Compound, Space group, Case, Method, Calculated VBM–CBM gap [eV]
ZrNb2MoN4, P3m1, -, DFT (r2SCAN), 0.00
NiPt3Ta, C2/c, "(001) surface plane, 8.9 Å thick", hybrid DFT (HSE06), 0.00
GaNb2N, P63/mmc, -, hybrid DFT (HSE06), 0.00
NiPd3, I4/mmm, "(100) surface plane, 3.8 Å thick", hybrid DFT (HSE06), 0.00
SrAsH, P21/m, "(110) surface plane, 6.3 Å thick", hybrid DFT (HSE06), 1.97
MoNiSi, Pnma, -, hybrid DFT (HSE06), 0.00
AgNbHf, P4/nmm, "(001) surface plane, 9.6 Å thick", HSEsol+SOC, 0.00
NbZr2, -, "(100) film, approximately 8 Å thick, with V on the outermost Nb sites", DFT (PBEsol), 0.00
Ga3Pt2Mg4, C2/m, "(110) surface plane, 8.1 Å thick", EV93, 0.00
NiIrSrSb2, P4/nmm, "(100) surface plane, 13.6 Å thick", HISS, 0.00
Sr2HfTe4, Pbam, -, hybrid DFT (HSE06), 1.04
MoVTi2C4, R3m, -, DFT (PBEsol), 0.00
NiCoMo2Si2, R3m, "(11-20) surface plane, 7.7 Å thick", hybrid DFT (HSE06), 0.00
Cd4Sr3BaSb4Br4, Pm, -, r2SCAN0, 1.79
CsGaO2, C2/m, -, DFT (LDA), 2.30
WGaInO6, P-421m, "(100) surface plane, 9.4 Å thick", vdW-DF-cx, 1.72
Fe3Al4, I4/mmm, -, HISS, 0.00
Hg2CdS3, I-4m2, "(100) surface plane, 6.2 Å thick", hybrid DFT (HSE06), 1.89
LaTiNi2Ge2, P-3m1, "(11-20) surface, 4.1 Å film", DFT (PBEsol), 0.00
AlMn2O6, -, "(10-10) film, thickness t ≈ 8 Å (ordered-cell indices), Zn substitution at the outermost Mn sites", DFT (LDA), 0.00
PdRhHf4, Cmmm, "(100) surface plane, 6.9 Å thick", DFT (r2SCAN), 0.00
ZrPd2O6, P-31m, "(11-20) surface, 7.6 Å film", HISS, 2.29
Sc2Te, C2/m, -, hybrid DFT (HSE06), 0.00
Ru7Ta6, R-3m, -, DFT (r2SCAN), 0.00